First-principles data

compound	symmetry	method	shear modulus [GPa]	E-modulus [GPa]
K2NiF4-type PbBa2O4	-	DFT-r2SCAN	48	123
NbSnS3	P-1	r²SCAN+rVV10	19	49
TaLiSiO5	P21/c	DFT-r2SCAN	66	171
Mn3Zr2Ge	P63/mmc	DFT-r2SCAN	81	189
CoFe4Sb2Te2	Cm	DFT-r2SCAN	15	42
ZnMo	Amm2	r²SCAN+rVV10	72	189
Ni3MgB2	P6222	DFT-r2SCAN	97	252
Ge5TeSe4	C2/m	DFT-r2SCAN	44	103